crystal, system, functional, remark, shift on doping of the lowest level into which the valence band edge splits [eV], spectral weight of the lowest level into which the valence band edge splits [%], shift on doping of the second-lowest level into which the valence band edge splits [eV], spectral weight of the second-lowest level into which the valence band edge splits [%], shift on doping of the third-lowest level into which the valence band edge splits [eV], spectral weight of the third-lowest level into which the valence band edge splits [%]
"Br-doped In2O3 (Ia-3, 9.5×10²⁰ cm⁻³, 2.08% of O sites substituted)", "non-SOC calculation, ordered array of neutral impurities, host at its undoped r2SCAN lattice constants", DFT-r2SCAN, not checked against measurements, -0.114, 9, -0.021, 74, 0.072, 9